[r2SCAN meta-GGA] Ba3Ga2Si4 (space group C2/m, no. 12): distance between nearest silicon atoms = 2.38 angstrom, minimum gallium–silicon bond distance d_min = 2.43 angstrom, minimum barium–silicon bond distance d_min = 3.43 angstrom